Within r2SCAN, triclinic Cu4Sn2Se3STe2 in P1 is found to have a lowest q = 0 optical phonon frequency ν_opt (minus sign if imaginary) of 37.29 cm-1.